Computed values

Within DFT (LDA), NaHg (space group R-3m) (P = 4 GPa) (remark: doubtful: it includes the strain energy of another functional's geometry) is found to have a relative enthalpy ΔH vs. the Pmma polymorph of 135.4 meV atom⁻¹.